reactant complex for gas-phase abstraction from MoO$_{2}$I$_{2}$ by CH$_{3}$ to give MoO$_{2}$I and CH$_{3}$I, doublet state | r²SCAN-D4//ωB97X-D3(BJ) (remark: not checked against measurements) | enthalpy at 298 K relative to the separated reactants 17.0 kJ/mol
gaseous AsMe2(NHMe) | PBE0-D3(BJ) | shortest As-C distance (centre to ligand) 1.957 Å | longest As-C distance (centre to ligand) 1.969 Å | As-N distance (centre to ligand) 1.852 Å | intrinsic atomic orbital charge on the central As 0.69 e | Bader charge on the central As 1.11 e
TiN (100), bare, MoCl5 adsorbed on a full inhibitor layer of pyridine (bound by pyridine → C5H4N* + ½ H2; 4.5 per nm²), 1.78 nm² supercell | r²SCAN+rVV10 (remark: not checked against measurements; its electronic state is in doubt; the adsorbed precursor is ionized, so this holds only at about one per cell) | molecular adsorption energy (negative if bound) -2.52 eV
the gas-phase ligand exchange MoI4 + SiH2Cl2 → MoClI3 + SiH2ClI | ωB97X-D3(BJ) | reaction entropy at 298 K and 1 bar 24.1 J/(mol K) | zero-point contribution to the reaction enthalpy -0.7 kJ/mol
Al$_{3}$Sc (scandium trialuminide) [Pm-3m], point defect Al$_\text{i}$, two Al atoms sharing one Al site, pair axis roughly ∥ ⟨100⟩ | RPBE + dilute-defect thermodynamics with r²SCAN vibrations (remark: not checked against measurements) | log10 of the equilibrium concentration per lattice site at 400 °C (stoichiometric crystal) -17.9 | log10 of the equilibrium concentration per lattice site at 400 °C (0.2 at.% excess Al) -16.0 | log10 of the equilibrium concentration per lattice site at 400 °C (0.2 at.% excess Sc) -19.7
rocksalt SrO/BaO (110) superlattice, 2 and 2 cation planes in turn, stress-free, space group Pmmn, pseudocubic axes a ≤ b, single domain at 0 K and fixed strain | r²SCAN+rVV10 with PBEsol's Born charges and ε∞ (remark: not checked against measurements) | mean static permittivity 31.5 | static permittivity normal to the layers 27.2 | static permittivity along a 31.6 | static permittivity along b 31.6 | static permittivity along c 31.2
lone lead adatom on suspended monolayer 1H-MoSe$_{2}$ with one Mo vacancy and its entire first Se coordination shell of six atoms also vacant | r²SCAN+rVV10 (remark: not checked against measurements; the empty opening is metastable; the atom falls into the opening, which then holds it) | barrier to pass through the sheet from where it lands 0.00 eV
Rh (rhodium metal) [Fm-3m], (111) cleavage, cleaved between atomic layers spaced 2.19 Å apart | r²SCAN | traction (at a rigid opening of 0.15 Å) 21.5 GPa | traction (at a rigid opening of 0.3 Å) 31.7 GPa | traction (at a rigid opening of 0.45 Å) 34.6 GPa | traction (at a rigid opening of 0.6 Å) 33.4 GPa | traction (at a rigid opening of 0.8 Å) 29.2 GPa | traction (at a rigid opening of 1.05 Å) 22.9 GPa
pristine Ru(0001), surface Ru atom (bonded to H and 9 Ru, and to C of the adsorbate; 0.1 Å above the adsorbate-free surface's top heavy atom) beside intact adsorbed HfCp2Cl2, surface concentration Γ = 0.99 nm⁻² | r²SCAN on r²SCAN+rVV10 geometries (remark: at best metastable, as a reacted form is lower) | Bader charge of Ru (ground state) 0.01 e | Bader charge of Ru (with the core hole, counting its charge) -0.26 e
amorphous In-Ga-Zn oxide (In:Ga:Zn = 2:3:1), In atom (bonded to 6 O; 3.74 Å from the defect) at an O vacancy holding one H (charge -1; as H on metal; the missing O was bonded to 1 In and 2 Ga; nearest metals Ga at 1.6 Å, Ga at 2.2 Å, In at 2.5 Å, Ga at 2.7 Å and Ga at 3.5 Å) | r²SCAN (remark: not checked against measurements; a learned potential made the glass; it may ionize in a larger cell; metals trap two of the electrons, and in HSE06 such forms are almost never as stable as charge +1; without the cell's charged background, about 0.2 eV higher per unit of positive charge; with the core hole its sign may differ) | initial-state In 1s binding-energy shift (relative to its element's mean in the defect-free film) 0.00 eV | initial-state In 1s binding-energy shift (relative to the same atom without the defect) 0.04 eV
dissociative electron ionisation of an isolated AlH(PH$_{3}$) molecule into AlH⁺, neutral PH$_{3}$ and 2 outgoing electrons | ωB97M-V//ωB97X-D3(BJ) (remark: not checked against measurements) | thermochemical threshold energy at 0 K 8.39 eV
amorphous HfO2 with 6.7 OH per nm², reaction FC6H4NH2 → FC6H4NH2* (which only swaps a proton with the surface), 1.19 nm² cell | ωB97M-V//r²SCAN+rVV10 (remark: not checked against measurements; one patch of a glass that a learned potential made; other bonds change too; the step only swaps a proton, and leaves the molecule whole) | reaction energy (from the separated reactants to the adsorbed products) -1.49 eV
Pt2 cluster on H-terminated Si(111) (one H per top Si atom), lowest-energy motif found, surface reactions not excluded | GGA-PBEsol (remark: the same calculation in r2SCAN+rVV10 missed its lab check; it reacts with the surface, and a lower structure may well be missing; the program warned about an electronic state) | binding energy per atom against free atoms (positive if bound) 5.55 eV
clean RuAl(110) slab, Ti atom (bonded to 4 O, and to Ru of the surface) of intact adsorbed Ti(OMe)4, surface concentration Γ = 1.00 nm⁻² | PBEsol ΔSCF on r²SCAN+rVV10 geometries (remark: not checked against measurements; less sure for a transition metal in a compound) | core-level Ti 2p3/2 binding-energy shift (relative to Ti bonded to 4 O in gaseous Ti(OMe)4, after adding the adsorbate-free surface's work function) -2.44 eV
gaseous SiMe⁻, triplet, anion of: methylsilicon | PBE0-D3(BJ)//ωB97X-D3(BJ) (remark: the singlet is spin-contaminated, so the true gap is probably about twice this) | electronic energy of the singlet relative to the triplet 0.21 eV
methylated amorphous SiO$_{2}$ with 2.8 × 10¹⁴ Si-CH$_{3}$/cm² and 1.4 × 10¹⁴ OH/cm² (SiOCH model), inhibitor layer of (dimethylamino)trimethylsilane (bound by SiMe3(NMe2) + H* → SiC3H9* + C2H7N), 1.45 nm² supercell | optB88-vdW//r²SCAN+rVV10 (remark: r2SCAN+rVV10 missed its lab check on layers' densities and losses; another form might fill its gaps; one patch of a glass that a learned potential made; the slab may have a lower form) | saturation coverage (until sites run out or further molecules gain over 0.5 eV less than the first) 0.7 molecules per nm²
pristine W(110), Cl atom (in Cl3MoO; bonded to Mo, and to 3 W of the surface) of the adsorbed product of the step MoOCl4 → MoOCl3* + Cl*, surface concentration Γ = 0.88 nm⁻² | r²SCAN on r²SCAN+rVV10 geometries (remark: not fully relaxed in its magnetic state; the product may have lower forms) | Bader charge of Cl (ground state) -0.62 e | Bader charge of Cl (with the core hole, counting its charge) -0.11 e | adsorbate's gain of Bader electrons with the core hole (which overstates the charge transfer) 0.61
gas-phase dissociation AcOEt⁻ (in loosely held pieces) → CH3CHOC(O)CH3 + H⁻, parent molecule: ethyl acetate | ωB97M-V//ωB97X-D3(BJ) (remark: not checked against measurements; the ion is at best metastable) | dissociation energy at 0 K 2.99 eV
amorphous Ta2O5 with 4.7 OH per nm², reaction AcOH* → AcOH at a full inhibitor layer of acetic acid (bound by AcOH + OH* → C2H3O2* + H2O; 3.9 per nm²), 1.27 nm² cell | HSE06-D3(BJ)//r²SCAN+rVV10 (remark: r2SCAN+rVV10 missed its lab check on layers' densities and losses; one patch of a glass that a learned potential made; the slab has a lower form) | reaction energy (to the adsorbed products) 0.36 eV | reaction energy (to the separated products) 0.89 eV | desorption energy of the gaseous product 0.53 eV
amorphous In-Ga-Zn-O (In:Ga:Zn = 5:1:6), O atom (bonded to 2 In and 2 Zn at 2.06 to 2.28 Å), no defects, quench #3 | LAK on r²SCAN geometries (remark: such values missed their lab check; a learned potential made the glass) | quadrupole coupling C_Q of ¹⁷O -2.42 MHz
gaseous SnCl3(NC4H8), name: trichloro(pyrrolidino)tin | PBE0-D3(BJ)//ωB97X-D3(BJ) (remark: not checked against measurements; the ion is at best metastable) | adiabatic ionization energy 7.83 eV
gaseous PH2(OiPr) | PBE0-D3(BJ) | dipole moment 2.03 D | HOMO energy -7.35 eV | calculated HOMO-LUMO gap 7.05 eV | zero-point energy 305.4 kJ/mol | standard entropy at 298 K 346 J/(mol K) | harmonic wavenumber of the strongest infrared band 973 cm-1
amorphous Si$_{2}$N$_{2}$O functionalized with NH$_{2}$ at 1.7/nm², OH at 3.4/nm² and NH at 3.4/nm², butanethiol adsorbed, 1.18 nm² supercell | r²SCAN+rVV10 (remark: one patch of a glass that a learned potential made; the slab has a lower form) | shortest distance from the molecule's H to the surface's N 2.04 Å | shortest distance from the molecule's S to the surface's H 2.65 Å | net Bader charge of the adsorbed molecule -0.01 e
H-terminated Si(001)-(2×1) with a nearby top-layer Sb atom (one atom, nearest equivalent site not bonded to the reaction site), reaction H* + H* → H2(g) (recombinative desorption) at neighbouring atoms of two dimers in one row (Si-H and Si-H), no H on Sb, 2.36 nm² surface cell | RPBE//r²SCAN+rVV10 (remark: r2SCAN+rVV10 missed its lab check on barriers) | activation barrier 2.13 eV | reverse barrier (from the adsorbed products) 0.01 eV | overall barrier (largest rise from any state to a later one, desorption included) 2.13 eV
wurtzite Al0.83Sc0.17N with In on 8.33% of the cation sites, stress-free, one quasi-random Al36Sc8In4N48 cell | r²SCAN+rVV10 | mean Born effective charge of N (perpendicular to c) -2.66 e | mean Born effective charge of N (along c) -2.82 e
InGaZnO$_{4}$ (IGZO) [P2/m], point defect P$_\text{O}$, cation-ordered model, O sublattice site surrounded by 3 In + 1 Zn at 2.12 Å on average, spin moment 0 μB at charge +7 and 1 μB at charge +6, higher-energy local minimum at charge +6 | r²SCAN (remark: it has rearranged away from the named sites; one charge is never the lowest (negative U); an unsure charge correction; such barriers missed their lab check, and real ones can be far lower) | classical capture barrier from the configuration-coordinate curves (hole capture at charge +6) 0.01 eV
Cl$_{2}$/Ti(0001), clean surface, coverage 0.84 per nm², reacted: split into 2 × Cl (on Ti), 1 Cl-Cl bond opened | r²SCAN+rVV10 (remark: the slab's magnetism is unchecked; the slab's magnetism is probably much exaggerated) | work function change on adsorption 0.00 eV | magnitude of the adsorbate's Hirshfeld spin moment 0.26 μB
gas-phase dissociation GeMe3(OCH2CF3) → GeMe2(OCH2CF3) + CH3 | B2GP-PLYP-D3(BJ)//ωB97X-D3(BJ) (remark: not checked against measurements) | bond dissociation energy at 0 K 3.39 eV
an isolated pair of neutral Si and Mn atoms, lowest electronic state found, head-on collision, by centre-of-mass energy | scalar-relativistic Hartree-Fock (remark: not checked against measurements) | distance of closest approach (at 1 eV) 1.969 Å | distance of closest approach (at 3 eV) 1.809 Å | distance of closest approach (at 10 eV) 1.518 Å | distance of closest approach (at 30 eV) 1.193 Å | distance of closest approach (at 100 eV) 0.911 Å | distance of closest approach (at 300 eV) 0.680 Å
slab model of the orthorhombic Pca21 ZrO$_{2}$ (111) surface (free-standing, 5 cation layers), polar c axis, coverage of 1 HCl per 46 Å² on each face | r²SCAN+rVV10 (remark: the same calculation in HSE06 missed its lab check; it may have no barrier to the lower form; sensitive to the arrangement of H; only metastable; the k-mesh can miss a band edge) | ionisation energy (from the bulk band edge, polarization's positive face) 6.44 eV | ionisation energy (from the bulk band edge, polarization's negative face) 8.95 eV
intermediate in the aqueous cleavage of the Sn-O bond of Sn(OH)3-OSn(OH)2CH3 (a cluster model of a tin-oxo resist) by HF2⁻, 3 further explicit waters, etchant at 1 mol/L, a path on which the metal first binds the new group; at this point: with the bond whole and a new group other than water on the metal | ωB97M-V/SMD//B3LYP-D4 | Sn-O Wiberg bond order (bond to the leaving group) 0.34 | intrinsic atomic orbital charge on the central Sn 1.98 e | intrinsic atomic orbital charge on the leaving O -0.85 e | Sn-F Wiberg bond order (new bond) 0.45
bare Mo(110), reaction Ru(EtCp)(NC4H4) → Ru(EtCp)* + NC4H4* (Ru(EtCp)(NC4H4) = (ethylcyclopentadienyl)(pyrrolyl)ruthenium), 1.12 nm² cell | r²SCAN+rVV10 | Bader charge of the reacting Ru atom at the transition state -0.13 e | Bader charge of the reacting N atom at the transition state -1.17 e